PBEsol ΔSCF on r2SCAN+rVV10 geometries run on bare, unpassivated NiSi(010) (space group No. 62, Pnma setting, b shortest), surface Ni atom (bonded to 5 Si, and to Ta of the adsorbate; 0.2 Å below the adsorbate-free surface's top heavy atom) beside reacted TaCl5 (split into Cl3Ta (on Ni and Si) and 2 × Cl (on Si)), coverage 0.89 per nm² (remark: its lab check passed, but had no case like this; the thin slab distorts; the surface is metastable, as it has a lower form; other products may be lower) finished: core-level Ni 2p3/2 binding-energy shift (relative to the substrate's own line) = -0.15 eV